Calculated properties

When the Au-Ag-Pd-Sn compound Au₇AgPdSn₃ (No. 44) is calculated with PET-OMat-S (machine-learned potential), the G_VRH is 6.81 GPa, the polycrystalline Young's modulus (Hill) is 19.97 GPa, the Hill-averaged Poisson ratio is 0.466, the longitudinal wave velocity of the polycrystalline aggregate is 2.771 km s⁻¹, the isotropic aggregate V_S is 0.696 km s⁻¹ and the elastic Debye temperature θ_D is 88.36 K.
When the W-Ir compound WIr₈ (No. 139) is calculated with PET-OMat-S (machine-learned potential), the G_VRH is 203.2 GPa, the polycrystalline Young's modulus (Hill) is 504.5 GPa, the elastic stiffness coefficient c11 is 618.3 GPa, the elastic stiffness coefficient c12 is 130.4 GPa, the elastic stiffness coefficient c13 is 226.4 GPa and the elastic stiffness coefficient c33 is 527.1 GPa.
We ran rev-vdW-DF2 on SiSb₄Se₇ (No. 164) and found that its G_VRH is 26.78 GPa, its polycrystalline Young's modulus (Hill) is 65.82 GPa, its elastic stiffness coefficient c11 is 93.19 GPa, its elastic stiffness coefficient c12 is 23.28 GPa, its elastic stiffness coefficient c13 is 24.62 GPa and its elastic stiffness coefficient c33 is 48.75 GPa.
We ran MACE-MPA-0 (machine-learned potential) on cesium orthotitanate (No. 12) (remark: doubtful: it relaxed to a cell whose proportions differ from the given one's by over 8%) and found that its G_VRH is 5.87 GPa, its polycrystalline Young's modulus (Hill) is 15.70 GPa, its Hill-averaged Poisson ratio is 0.337, its longitudinal wave velocity of the polycrystalline aggregate is 2.364 km s⁻¹, its isotropic aggregate V_S is 1.173 km s⁻¹ and its elastic Debye temperature θ_D is 129.3 K.